MS-PBEl predicts that V2NP (space group P63/mmc) has a formation enthalpy of -0.82 eV per atom.
HSE06 gives intermetallic NiAg₂In (space group #139) a formation enthalpy of 0.03 eV per atom.
PET-MAD-S 1.6 (machine-learned potential) predicts that MgHfRuCu (space group F-43m) has a V/N of 15.6 Å^3/atom.
r2SCAN gives Ti3Nb (space group Cmcm) a calculated density of 5.639 g/cc, an average distance from each atom to its closest neighbor of 2.785 angstrom, an a-axis lattice constant of 7.286 angstrom, a lattice parameter b of 8.604 angstrom, a lattice constant c of 4.443 angstrom and a mean bond length between the Ti site and its 8 nearest neighbours of 2.864 angstrom.
r2SCAN gives Al₄GaAsSb₄ (space group #160) (remark: without LO-TO splitting) a highest optical phonon frequency at Γ of 359 cm-1.
RPA@r2SCAN gives Sr₃BaH₆Br₂ (space group #8) a formation enthalpy of -1.16 eV per atom.
r2SCAN+rVV10 predicts that Ge₃BiGaTe₆ (space group #160) has a density of states within about 0.4 eV of the Fermi energy of 0.284 states/eV per atom.
HSE06 predicts that intermetallic MoNb (space group #227) (remark: doubtful: it includes the strain energy of another functional's geometry) has a formation enthalpy of -0.09 eV per atom.
PET-OMat-S (machine-learned potential) predicts that Zr4Ge2CN (space group P-3m1) has a V/N of 16.3 Å^3/atom.
PET-OMAD-S (machine-learned potential) gives LuBS₃ (space group #12) a minimum optical phonon frequency ω_min at the Γ point (imaginary modes negative) of 74.57 cm-1.
LDA gives intermetallic Nb₃Cu (space group #65) (remark: without LO-TO splitting) a highest optical phonon frequency at Γ of 240 cm-1.
B1WC gives CdMgTeS (space group #6) (+3.6% shear strain between [001] and [010]) a calculated band gap Eg of 1.99 eV.